Within PBEsol+DMFT, MoVFeAl in P4mm is found to have a largest lasting moment of a d shell in the paramagnet of 1.113 μB, a largest instantaneous moment of a d shell of 2.041 μB and a mass enhancement of the quasiparticles of 2.067.

Within PBEsol+DMFT, Pd1 Pt1 Zn1 Zr1 in F4̄3m is found to have a largest lasting moment of a d shell in the paramagnet of 0.023 μB, a largest instantaneous moment of a d shell of 0.729 μB and a mass enhancement of the quasiparticles of 1.006.

MnRu2Sn in Fm-3m was studied in PBEsol+DMFT (remark: not the ground state), where its largest lasting moment of a d shell in the paramagnet equals 3.452 μB and its largest instantaneous moment of a d shell equals 3.646 μB.

Within PBEsol+DMFT, C3 Nb1 Si2 in P6₃mc is found to have a largest lasting moment of a d shell in the paramagnet of 0.129 μB, a largest instantaneous moment of a d shell of 1.628 μB and a mass enhancement of the quasiparticles of 1.066.